Simulation summary

We ran DFT-PBEsol on SrCdOTe (space group P6₃mc) and found that its elastic Debye temperature is 217.5 K.
When Y2Ag2Se3S (space group Cm) (at 8 GPa) is calculated with optB88-vdW, the volume is 22 Å³ per atom.
We ran DFT-PBEsol on ordered Mg₀.₇₅Zn₀.₂₅O (space group Pm) and found that its volume is 12 Å³ per atom.
We ran DFT-PBEsol on CdZn2PBr3 (space group Pm) and found that its volume is 27 Å³ per atom.
We ran SOGGA on Be₂Si₂AsP₃ (space group C2) and found that its calculated band gap is 0.8 eV.
When YZrB₄ (space group Immm) is calculated with vdW-DF-cx, the density of states within about 0.2 eV of the Fermi level is 0.219 states/eV per atom.
We ran r²SCAN+D4 on Mg₆CdZnS₈ (space group P4/mmm) and found that its hole mass (harmonic mean over directions) is 0.423 m_e.
We ran PET-MAD-S 1.6+D3(BJ) (machine-learned potential) on AtCl₃ (space group Cmc2₁) (remark: doubtful: it relaxed to a cell whose proportions differ from the given one's by over 8%) and found that its lowest optical phonon at the zone centre (negative if imaginary) is 36.51 cm⁻¹.
When ordered ZnS₀.₄Te₀.₆ (space group I-4m2) is calculated with MACE-MPA-0 (machine-learned potential), the shear modulus (Hill average) is 21.35 GPa, the Young's modulus (Hill average) is 56.01 GPa, the elastic constant C11 is 83.09 GPa, the elastic constant C12 is 23.78 GPa, the elastic constant C13 is 41.54 GPa and the elastic constant C33 is 66.62 GPa.
When Ca₂Mn₃AgGe₄ (space group C222) is calculated with SevenNet-l3i5 (machine-learned potential), the shear modulus (Hill average) is 28.47 GPa, the Young's modulus (Hill average) is 73.71 GPa, the highest zone-centre vibration of the computed cell is 257.5 cm⁻¹, the energy of mixing from CaAg2Ge2 and CaMn2Ge2 in the I4/mmm structure is 12.06 meV/atom, the Poisson's ratio (Hill average) is 0.295 and the longitudinal speed of sound in a polycrystal is 4.136 km/s.
When TiPt₃S₆Te₂ (space group P3m1) is calculated with r²SCAN+D3(BJ), the net moment is 0.0 μB per atom.
We ran DFT-HSE06 on NbTaSi₂C₄ (space group P3m1) (-1.6% [11-20] uniaxial strain) and found that its calculated band gap is 0.0 eV.